First-principles data

According to HSE06//r²SCAN+rVV10, a rearranged form of amorphous Si3N4 with NH2 and NH, after adsorbing 6.9 HF per nm² (1.16 nm² cell) (remark: a rebuilt layer, which a real surface needn't reach; one patch of a glass that a learned potential made) has a shift of the vacuum level from the unmodified surface (against the potential deep in the slab) of 0.54 eV.
According to rev-vdW-DF2//r²SCAN+rVV10, initially clean w-ZnO(10-10) with 4.5 × 10¹⁴ adsorbed H atoms/cm² (1.34 nm² cell) has a shift of the vacuum level from the unmodified surface (against the potential deep in the slab) of -0.74 eV.
At the rev-vdW-DF2//r²SCAN+rVV10 level, Si0.5Ge0.5(100), with OH on each dimer's Si and H on its Ge, on alternate sides of the row, after replacing 0.8 OH per nm² by Cl (1.23 nm² cell) (remark: one random arrangement of the alloy; r2SCAN+rVV10 missed its lab check on level shifts) shows a shift of the vacuum level from the unmodified surface (against the potential deep in the slab) of 0.52 eV.
According to rev-vdW-DF2//r²SCAN+rVV10, Si(110), with one H on each top Si atom, after replacing 4.8 H per nm² by Cl (1.25 nm² cell) (remark: r2SCAN+rVV10 missed its lab check on level shifts) has a shift of the vacuum level from the unmodified surface (against the potential deep in the slab) of 0.78 eV.
At the r²SCAN+rVV10 level, initially bare bixbyite Y2O3(111), after replacing 0.5 O per nm² by 2 Cl each (1.94 nm² cell) shows a shift of the vacuum level from the unmodified surface (against the potential deep in the slab) of 0.33 eV.
According to rev-vdW-DF2//r²SCAN+rVV10, hydroxylated cubic bixbyite In2O3(111) (initial bridging OH density 3.4 nm⁻²) at an adsorbed HCl coverage of 0.6 nm⁻² (1.78 nm² cell) (remark: a rebuilt layer, which a real surface needn't reach) has a shift of the vacuum level from the unmodified surface (against the potential deep in the slab) of 0.35 eV.
According to RPBE//r²SCAN+rVV10, rearranged bare monoclinic HfO2(001) after replacement of 5.7 O/nm² with 2 Cl each (1.05 nm² cell) (remark: a rebuilt layer, which a real surface needn't reach) has a shift of the vacuum level from the unmodified surface (against the potential deep in the slab) of 0.50 eV.
At the HSE06//r²SCAN+rVV10 level, initially bare rutile-phase TiO2(110) with O replaced by Br (2 Br per O) at an areal density of 2.6 O nm⁻² (1.15 nm² cell) (remark: a rebuilt layer, which a real surface needn't reach; sensitive to the slab's thickness) shows a shift of the vacuum level from the unmodified surface (against the potential deep in the slab) of 0.81 eV.
According to rev-vdW-DF2//r²SCAN+rVV10, a rearranged form of fluorinated β-Ga2O3(010), with terminal F and bridging F, after replacing 0.7 O per nm² by 2 F each (1.37 nm² cell) has a shift of the vacuum level from the unmodified surface (against the potential deep in the slab) of -0.04 eV.
According to HSE06//r²SCAN+rVV10, initially bare amorphous InGaZnO4, after replacing 7.7 O per nm² by 2 F each (1.16 nm² cell) (remark: a rebuilt layer, which a real surface needn't reach; one patch of a glass that a learned potential made) has a shift of the vacuum level from the unmodified surface (against the potential deep in the slab) of 1.32 eV.
At the rev-vdW-DF2//r²SCAN+rVV10 level, the F-terminated α-cristobalite SiO2(101) surface (4.9 F/nm²) after adsorption of 3.7 HF molecules per nm² (1.63 nm² cell) (remark: a rebuilt layer, which a real surface needn't reach) shows a shift of the vacuum level from the unmodified surface (against the potential deep in the slab) of 0.17 eV.
At the HSE06//r²SCAN+rVV10 level, pristine m-ZrO2(-111) after substitution of S for 0.8 O/nm² (1.33 nm² cell) shows a shift of the vacuum level from the unmodified surface (against the potential deep in the slab) of 0.28 eV.